Computed values

We ran r²SCAN+rVV10 on the reaction Y(MeCp)3 → C18H20Y* + H* (by C-H scission; Y(MeCp)3 = tris(methylcyclopentadienyl)yttrium) at a full inhibitor layer of aniline (bound by aniline → C6H6N* + ½ H2; 2.7 per nm²), less one molecule per cell, on pristine W(110) (1.48 nm² cell) (remark: an unconfirmed saddle) and found that its net Bader charge of the reacting W atom at the TS is 0.23 e, its net Bader charge of the reacting C atom at the TS is -0.40 e and its net Bader charge of the reacting H atom at the TS is -0.13 e.